Computed values

Within PBEsol, the band of the antisymmetric deformation of CH3 bonded to N (mixed with the scissor of CH2 bonded to C and N; antisymmetric deformation of CH3 bonded to C; the higher in wavenumber of 2 such; 7 modes per cell) at the reacting site after the step Hf(NEtMe)4 → Hf(NEtMe)3* + NEtMe* on bare (0001)-oriented β-Si3N4 surface (A_cell = 1.5 nm²) (remark: such values missed their lab check in r2SCAN+rVV10; the product may have lower forms) is found to have a harmonic freq. (intensity-weighted avg.) of 1425 cm⁻¹.
A H–F defect pair (H(i)–F(O)) in α-Al2O3 (charge -2, C1 symmetry, local vibrational mode: the highest of 3, an asymmetric Al-H-Al stretch) was studied in r2SCAN (remark: rough, as the stretch pulls hard on its neighbours), where its harmonic frequency equals 2524 cm⁻¹, its harmonic frequency calculated in the 80-atom host supercell with one k-point equals 2506 cm⁻¹ and its ω_harm (defect H → D) equals 1802 cm⁻¹.
An O–B defect pair (O(i)–B(C)) in 4H-SiC (space group #186) (4H polytype, charge +1, Cs symmetry, local vibrational mode: the highest of 4, mainly a stretch of O-B) was studied in HSE06 at r2SCAN's lattice, where its harmonic frequency equals 1252 cm⁻¹.
A C–Sb defect pair (C(i)–Sb(Si)) in diamond cubic Si (space group #227) (charge 0, Cs symmetry, local vibrational mode: the highest of 3) was studied in PBEsol at r2SCAN's lattice, where its harmonic frequency calculated in the 64-atom host supercell with one k-point equals 1023 cm⁻¹.
Within rev-vdW-DF2, the band of the skeletal bend at C bonded to three C and N (mixed with the C-C stretch of CH3 bonded to C; rock of CH3 bonded to C; the highest in wavenumber of 3 such; 5 modes per cell) at the reacting site after the step O-H* + Mo(NtBu)2(NMe2)2 → O-Mo(NtBu)2(NMe2)* + HNMe2 on α-cristobalite SiO2(101) surface with 4.9 single silanol groups per nm² (A_cell = 1.6 nm²) (remark: such values missed their lab check in r2SCAN+rVV10; the product may have lower forms) is found to have a harmonic freq. (intensity-weighted avg.) of 1180 cm⁻¹.
Within r2SCAN, a N–Al defect pair (N(O)–Al(Hf)) in monoclinic HfO2 (space group #14) (charge +3, at a 3-fold site of O, C1 symmetry, local vibrational mode: the 2nd highest of 2, an asymmetric O-N-O stretch) (remark: its lab check passed, but had no case like this) is found to have a harmonic frequency of 973 cm⁻¹, a harmonic wavenumber after ¹⁴N → ¹⁵N isotopic substitution at the defect N atom of 953 cm⁻¹ and a ¹⁸O-labelled mode wavenumber in the harmonic approximation (label replacing one ¹⁶O at 1.37 Å from the N of the defect) of 959 cm⁻¹.
The band of the antisymmetric C-H stretch of CH3 bonded to N (the lower in wavenumber of 2 such; one mode per cell) at the reacting site after the step N-H* + Hf(NEtMe)4 → N-Hf(NEtMe)3* + HNEtMe on AlN(10-10) passivated with one NH2 group on every outermost Al and one H atom on every outermost N (A_cell = 0.9 nm²) was studied in PBEsol (remark: the product may have lower forms), where its harmonic vibrational frequency equals 2876 cm⁻¹.